Computed values

When Bi<sub>2</sub>Te<sub>2</sub>ICl (P3m1, No. 156) is calculated with rev-vdW-DF2, the E<sub>form</sub> is -0.58 eV atom⁻¹.
We ran DFT (r2SCAN) on SnCu<sub>2</sub>Sr<sub>2</sub>Ge<sub>3</sub> (Amm2, No. 38) and found that its E<sub>form</sub> is -0.44 eV atom⁻¹.
When BiInCs<sub>2</sub>I<sub>6</sub> (R-3, No. 148) is calculated with hybrid DFT (HSE06), the E<sub>form</sub> is -1.09 eV atom⁻¹.
We ran hybrid DFT (HSE06) on HfBaSe<sub>3</sub> (P6<sub>3</sub>/mmc, No. 194) (remark: doubtful: it includes the strain energy of another functional's geometry) and found that its E<sub>form</sub> is -1.83 eV atom⁻¹.
When Rh<sub>2</sub>La<sub>2</sub>MgLiSi<sub>4</sub> (C222, No. 21) is calculated with hybrid DFT (HSE06) (remark: doubtful: it includes the strain energy of another functional's geometry), the E<sub>form</sub> is -0.82 eV atom⁻¹.
When Mn<sub>2</sub>YC<sub>2</sub> (I4/mmm, No. 139) is calculated with DFT-PBEsol, the E<sub>form</sub> is -0.31 eV atom⁻¹.
When FeGe2SeTe2 (Immm) is calculated with DFT (r2SCAN) (remark: not the ground state), the E<sub>form</sub> is 0.06 eV atom⁻¹.
When Zn<sub>2</sub>SnF<sub>6</sub> (P-62m, No. 189) is calculated with DFT (r2SCAN), the E<sub>form</sub> is -2.41 eV atom⁻¹.
We ran DFT-PBEsol on ordered Sb<sub>2</sub>S<sub>0.5</sub>Se<sub>2.5</sub> (C2/m, No. 12) and found that its E<sub>form</sub> is -0.20 eV atom⁻¹.
We ran hybrid DFT (HSE06) on Cd<sub>3</sub>MgTeSe<sub>3</sub> (R3m, No. 160) and found that its E<sub>form</sub> is -0.85 eV atom⁻¹.
When Bi<sub>2</sub>Cu<sub>3</sub>Co<sub>3</sub> (Amm2, No. 38) is calculated with vdW-DF2 (remark: doubtful: it includes the strain energy of another functional's geometry), the E<sub>form</sub> is 0.58 eV atom⁻¹.
When CdK<sub>2</sub>Cs<sub>2</sub>AsP (R-3m, No. 166) (100% unlike-species pairs, R-3m ordering) is calculated with PET-OMAD-S (machine-learned potential), the E<sub>form</sub> is -0.37 eV atom⁻¹.
We ran BEEF-vdW on LaCu2Ga (P63/mmc) and found that its E<sub>form</sub> is -0.33 eV atom⁻¹.
When Sn3GePb10 (R3m) is calculated with MS2 (remark: doubtful: it includes the strain energy of another functional's geometry), the E<sub>form</sub> is 0.26 eV atom⁻¹.
When Fe<sub>3</sub>Ta<sub>2</sub>Hf (P4/mmm, No. 123) is calculated with hybrid DFT (HSE06) (remark: doubtful: it includes the strain energy of another functional's geometry), the E<sub>form</sub> is 0.13 eV atom⁻¹.
When ordered Cd<sub>0.5</sub>Zn<sub>0.5</sub>O (Pmmn, No. 59) is calculated with DFT-PBEsol, the E<sub>form</sub> is -1.19 eV atom⁻¹.
We ran DFT (r2SCAN) on Cu<sub>3</sub>Nb<sub>2</sub>Ti<sub>2</sub> (P3m1, No. 156) and found that its E<sub>form</sub> is -0.04 eV atom⁻¹.
We ran DFT (LDA) on Cu<sub>4</sub>Ru<sub>3</sub>Ta<sub>3</sub> (P3m1, No. 156) (remark: doubtful: it includes the strain energy of another functional's geometry) and found that its E<sub>form</sub> is 0.28 eV atom⁻¹.
We ran DFT (r2SCAN) on MoHf<sub>5</sub>C<sub>6</sub> (C2/m, No. 12) and found that its E<sub>form</sub> is -0.98 eV atom⁻¹.
When In<sub>2</sub>Sc<sub>2</sub>La<sub>2</sub>O (I4/mmm, No. 139) is calculated with hybrid DFT (HSE06), the E<sub>form</sub> is -1.33 eV atom⁻¹.
When PtCo<sub>2</sub>Fe<sub>3</sub> (P-3m1, No. 164) is calculated with MACE-MPA-0 (machine-learned potential), the E<sub>form</sub> is -0.06 eV atom⁻¹.
We ran MS1 on PoCl<sub>2</sub> (P4/mmm, No. 123) (initial structure: P4/mmm) and found that its E<sub>form</sub> is -0.15 eV atom⁻¹.
When BaSnBi2 (Cmcm) is calculated with DFT-PBEsol, the E<sub>form</sub> is -0.48 eV atom⁻¹.
When TiZr5C6 (C2/m) is calculated with DFT-PBEsol, the E<sub>form</sub> is -0.89 eV atom⁻¹.
We ran DFT-PBEsol on Al<sub>4</sub>CdSb<sub>4</sub>S (R3m, No. 160) and found that its E<sub>form</sub> is -0.23 eV atom⁻¹.
We ran MACE-MPA-0 (machine-learned potential) on CsErSe2 (R-3m) and found that its E<sub>form</sub> is -1.73 eV atom⁻¹.
When Hf<sub>2</sub>BiNaO<sub>6</sub> (C2/m, No. 12) is calculated with MACE-MPA-0 (machine-learned potential), the E<sub>form</sub> is -2.72 eV atom⁻¹.
When BiCoZr<sub>3</sub> (P2<sub>1</sub>/m, No. 11) is calculated with DFT (r2SCAN), the E<sub>form</sub> is -0.35 eV atom⁻¹.
When Pd<sub>3</sub>Y<sub>2</sub>Zn (P4/mmm, No. 123) is calculated with hybrid DFT (HSE06), the E<sub>form</sub> is -0.88 eV atom⁻¹.
When B19 PtTi (Pmma, No. 51) is calculated with DFT (LDA), the E<sub>form</sub> is -0.98 eV atom⁻¹.
We ran r2SCAN+rVV10 on SnRu<sub>2</sub>BaO<sub>6</sub> (P4/mmm, No. 123) (remark: doubtful: it includes the strain energy of another functional's geometry) and found that its E<sub>form</sub> is -1.59 eV atom⁻¹.
When dimanganese phosphide (Mn<sub>2</sub>P) (P6<sub>3</sub>/mmc, No. 194) is calculated with DFT-PBEsol (remark: doubtful: it relaxed to a cell whose proportions differ from the given one's by over 8%), the E<sub>form</sub> is -0.33 eV atom⁻¹.